DFT results

Within r2SCAN+SOC, electrons in the conduction band of KYO₂ [No. 166] is found to have an absolute Seebeck coefficient S(T = 300 K) at doping level N = 1e+18 cm⁻³ of -550 μV K⁻¹, an absolute Seebeck coefficient S(T = 300 K) at doping level N = 1e+19 cm⁻³ of -353 μV K⁻¹, an absolute Seebeck coefficient S(T = 300 K) at doping level N = 1e+20 cm⁻³ of -168 μV K⁻¹ and an absolute Seebeck coefficient S(T = 300 K) at doping level N = 1e+21 cm⁻³ of -47 μV K⁻¹.
Electrons in the conduction band of alpha-NbO₂ [No. 88] was studied in r2SCAN+SOC (remark: The undoped crystal's own electrons and holes change the coefficient by 10 μV/K or more up to 10¹⁹ per cm³ at 600 K and up to 10²⁰ at 900 K, and the second set's often at heavier doping and lower temperature too. Those values hang on the gap, and on giving electrons and holes the same relaxation time. r2SCAN usually makes a gap too narrow. HSE06 gives these bands a gap of 1.49 eV), where its absolute Seebeck coefficient S(T = 300 K) at doping level N = 1e+18 cm⁻³ equals -717 μV K⁻¹, its absolute Seebeck coefficient S(T = 300 K) at doping level N = 1e+19 cm⁻³ equals -518 μV K⁻¹, its absolute Seebeck coefficient S(T = 300 K) at doping level N = 1e+20 cm⁻³ equals -322 μV K⁻¹ and its absolute Seebeck coefficient S(T = 300 K) at doping level N = 1e+21 cm⁻³ equals -140 μV K⁻¹.
Within r2SCAN+SOC, electrons in the conduction band of BaLa₂PdO₅ [No. 127] (remark: The electrons are so heavy that they may hop rather than move in bands, which the calculation assumes) is found to have an absolute Seebeck coefficient S(T = 300 K) at doping level N = 1e+18 cm⁻³ of -821 μV K⁻¹, an absolute Seebeck coefficient S(T = 300 K) at doping level N = 1e+19 cm⁻³ of -622 μV K⁻¹, an absolute Seebeck coefficient S(T = 300 K) at doping level N = 1e+20 cm⁻³ of -424 μV K⁻¹ and an absolute Seebeck coefficient S(T = 300 K) at doping level N = 1e+21 cm⁻³ of -224 μV K⁻¹.
Within HSE, holes in the valence band of ErAgSn [No. 186] is found to have an absolute Seebeck coefficient S(T = 300 K) at doping level N = 1e+18 cm⁻³ of -11 μV K⁻¹, an absolute Seebeck coefficient S(T = 300 K) at doping level N = 1e+19 cm⁻³ of -11 μV K⁻¹, an absolute Seebeck coefficient S(T = 300 K) at doping level N = 1e+20 cm⁻³ of -10 μV K⁻¹ and an absolute Seebeck coefficient S(T = 300 K) at doping level N = 1e+21 cm⁻³ of 6 μV K⁻¹.
Within r2SCAN+SOC, holes in YAgSn2Se4 [P2/m] (remark: The undoped crystal's own electrons and holes change the coefficient by 10 μV/K or more up to 10¹⁸ per cm³ at 600 K and up to 10¹⁹ at 900 K, and the second set's often at heavier doping and lower temperature too. Those values hang on the gap, and on giving electrons and holes the same relaxation time. r2SCAN usually makes a gap too narrow. HSE06 gives these bands a gap of 0.90 eV) is found to have an absolute Seebeck coefficient S(T = 300 K) at doping level N = 1e+18 cm⁻³ of 530 μV K⁻¹, an absolute Seebeck coefficient S(T = 300 K) at doping level N = 1e+19 cm⁻³ of 336 μV K⁻¹, an absolute Seebeck coefficient S(T = 300 K) at doping level N = 1e+20 cm⁻³ of 162 μV K⁻¹ and an absolute Seebeck coefficient S(T = 300 K) at doping level N = 1e+21 cm⁻³ of 44 μV K⁻¹.
Within r2SCAN+SOC, electrons in YCuO3 [Pbcm] (remark: The undoped crystal's own electrons and holes change the coefficient by 10 μV/K or more up to 10¹⁸ per cm³ at 900 K, and the second set's often at heavier doping and lower temperature too. Those values hang on the gap, and on giving electrons and holes the same relaxation time. r2SCAN usually makes a gap too narrow. HSE06 gives these bands a gap of 2.53 eV) is found to have an absolute Seebeck coefficient S(T = 300 K) at doping level N = 1e+18 cm⁻³ of -757 μV K⁻¹, an absolute Seebeck coefficient S(T = 300 K) at doping level N = 1e+19 cm⁻³ of -558 μV K⁻¹, an absolute Seebeck coefficient S(T = 300 K) at doping level N = 1e+20 cm⁻³ of -361 μV K⁻¹ and an absolute Seebeck coefficient S(T = 300 K) at doping level N = 1e+21 cm⁻³ of -174 μV K⁻¹.
Electrons in the conduction band of Rh2O3(II)-type In₂O₃ was studied in r2SCAN+SOC, where its absolute Seebeck coefficient S(T = 300 K) at doping level N = 1e+18 cm⁻³ equals -274 μV K⁻¹, its absolute Seebeck coefficient S(T = 300 K) at doping level N = 1e+19 cm⁻³ equals -107 μV K⁻¹ and its absolute Seebeck coefficient S(T = 300 K) at doping level N = 1e+20 cm⁻³ equals -28 μV K⁻¹.
Holes in the valence band of Ag₃SbSe₂S₂ [No. 5] was studied in HSE06+SOC, where its absolute Seebeck coefficient S(T = 300 K) at doping level N = 1e+18 cm⁻³ equals 436 μV K⁻¹, its absolute Seebeck coefficient S(T = 300 K) at doping level N = 1e+19 cm⁻³ equals 246 μV K⁻¹, its absolute Seebeck coefficient S(T = 300 K) at doping level N = 1e+20 cm⁻³ equals 109 μV K⁻¹ and its absolute Seebeck coefficient S(T = 300 K) at doping level N = 1e+21 cm⁻³ equals 72 μV K⁻¹.
Within r2SCAN+SOC, holes in the valence band of LaGaTiO₅ [No. 15] is found to have an absolute Seebeck coefficient S(T = 300 K) at doping level N = 1e+18 cm⁻³ of 694 μV K⁻¹, an absolute Seebeck coefficient S(T = 300 K) at doping level N = 1e+19 cm⁻³ of 496 μV K⁻¹, an absolute Seebeck coefficient S(T = 300 K) at doping level N = 1e+20 cm⁻³ of 302 μV K⁻¹ and an absolute Seebeck coefficient S(T = 300 K) at doping level N = 1e+21 cm⁻³ of 132 μV K⁻¹.
Electrons in the conduction band of ordered Hf₀.₅Zr₀.₅O₂ [No. 125] was studied in r2SCAN+SOC, where its absolute Seebeck coefficient S(T = 300 K) at doping level N = 1e+18 cm⁻³ equals -478 μV K⁻¹, its absolute Seebeck coefficient S(T = 300 K) at doping level N = 1e+19 cm⁻³ equals -283 μV K⁻¹, its absolute Seebeck coefficient S(T = 300 K) at doping level N = 1e+20 cm⁻³ equals -113 μV K⁻¹ and its absolute Seebeck coefficient S(T = 300 K) at doping level N = 1e+21 cm⁻³ equals -28 μV K⁻¹.
Holes in CsAg3S2 [C2/m] was studied in r2SCAN+SOC (remark: The undoped crystal's own electrons and holes change the coefficient by 10 μV/K or more up to 10¹⁸ per cm³ at 600 K and up to 10¹⁹ at 900 K, and the second set's often at heavier doping and lower temperature too. Those values, of which some even have their sign reversed, hang on the gap, and on giving electrons and holes the same relaxation time. r2SCAN usually makes a gap too narrow. HSE06 gives these bands a gap of 1.31 eV), where its absolute Seebeck coefficient S(T = 300 K) at doping level N = 1e+18 cm⁻³ equals 599 μV K⁻¹, its absolute Seebeck coefficient S(T = 300 K) at doping level N = 1e+19 cm⁻³ equals 401 μV K⁻¹, its absolute Seebeck coefficient S(T = 300 K) at doping level N = 1e+20 cm⁻³ equals 206 μV K⁻¹ and its absolute Seebeck coefficient S(T = 300 K) at doping level N = 1e+21 cm⁻³ equals 54 μV K⁻¹.
Within r2SCAN+SOC, holes in the valence band of Mg₄B₆O₁₃ [No. 217] (remark: The holes are so heavy that they may hop rather than move in bands, which the calculation assumes) is found to have an absolute Seebeck coefficient S(T = 300 K) at doping level N = 1e+18 cm⁻³ of 825 μV K⁻¹, an absolute Seebeck coefficient S(T = 300 K) at doping level N = 1e+19 cm⁻³ of 627 μV K⁻¹, an absolute Seebeck coefficient S(T = 300 K) at doping level N = 1e+20 cm⁻³ of 428 μV K⁻¹ and an absolute Seebeck coefficient S(T = 300 K) at doping level N = 1e+21 cm⁻³ of 230 μV K⁻¹.
Holes in SrCaP2 [P-62m] was studied in r2SCAN+SOC (remark: The undoped crystal's own electrons and holes change the coefficient by 10 μV/K or more up to 10¹⁹ per cm³ at 900 K, and the second set's often at heavier doping and lower temperature too. Those values hang on the gap, and on giving electrons and holes the same relaxation time. r2SCAN usually makes a gap too narrow. HSE06 gives these bands a gap of 1.11 eV), where its absolute Seebeck coefficient S(T = 300 K) at doping level N = 1e+18 cm⁻³ equals 472 μV K⁻¹, its absolute Seebeck coefficient S(T = 300 K) at doping level N = 1e+19 cm⁻³ equals 280 μV K⁻¹, its absolute Seebeck coefficient S(T = 300 K) at doping level N = 1e+20 cm⁻³ equals 118 μV K⁻¹ and its absolute Seebeck coefficient S(T = 300 K) at doping level N = 1e+21 cm⁻³ equals 33 μV K⁻¹.
Within r2SCAN+SOC, electrons in the conduction band of LuSBr [No. 59] is found to have an absolute Seebeck coefficient S(T = 300 K) at doping level N = 1e+18 cm⁻³ of -498 μV K⁻¹, an absolute Seebeck coefficient S(T = 300 K) at doping level N = 1e+19 cm⁻³ of -309 μV K⁻¹, an absolute Seebeck coefficient S(T = 300 K) at doping level N = 1e+20 cm⁻³ of -170 μV K⁻¹ and an absolute Seebeck coefficient S(T = 300 K) at doping level N = 1e+21 cm⁻³ of -83 μV K⁻¹.
Electrons in the conduction band of K₂Pt(IO₃)₆ [No. 148] was studied in r2SCAN+SOC (remark: The electrons are so heavy that they may hop rather than move in bands, which the calculation assumes), where its absolute Seebeck coefficient S(T = 300 K) at doping level N = 1e+18 cm⁻³ equals -760 μV K⁻¹, its absolute Seebeck coefficient S(T = 300 K) at doping level N = 1e+19 cm⁻³ equals -562 μV K⁻¹, its absolute Seebeck coefficient S(T = 300 K) at doping level N = 1e+20 cm⁻³ equals -364 μV K⁻¹ and its absolute Seebeck coefficient S(T = 300 K) at doping level N = 1e+21 cm⁻³ equals -164 μV K⁻¹.
Within HSE06+SOC, electrons in the conduction band of GeNb₃S₆ [No. 193] is found to have an absolute Seebeck coefficient S(T = 300 K) at doping level N = 1e+18 cm⁻³ of 10 μV K⁻¹, an absolute Seebeck coefficient S(T = 300 K) at doping level N = 1e+19 cm⁻³ of 10 μV K⁻¹, an absolute Seebeck coefficient S(T = 300 K) at doping level N = 1e+20 cm⁻³ of 11 μV K⁻¹ and an absolute Seebeck coefficient S(T = 300 K) at doping level N = 1e+21 cm⁻³ of 14 μV K⁻¹.